compound	case	theory	remark	result
heavily silicon-doped GaAlAs$_2$ (P-4m2) with 12.5% aluminum-site substitution (1.4×10²¹ cm⁻³)	ordered alloy, periodic array of neutral dopants, at the undoped r2SCAN lattice, no spin-orbit coupling	r²SCAN	the same calculation in HSE06 missed its lab check; the sampled k-points may miss some valleys	rise of the absorption edge (undoped host with as many electrons in jellium) 0.495 eV; optical effective mass (undoped host with as many electrons in jellium) 0.365 m_e; unscreened plasma energy (undoped host with as many electrons in jellium) 2.27 eV
otherwise clean Ge(001)-2×1	reaction GeH3* → GeH2* + H* (decomposition of an adsorbed fragment; the group's H moves to a surface Ge atom that is three or more bonds from its site) at the two atoms of one dimer (Ge-GeH3 and Sn-H), 2.56 nm² cell	RPBE//r2SCAN+rVV10	not checked against measurements	reaction energy 0.71 eV; reaction energy (to the product, at the best site found) -0.15 eV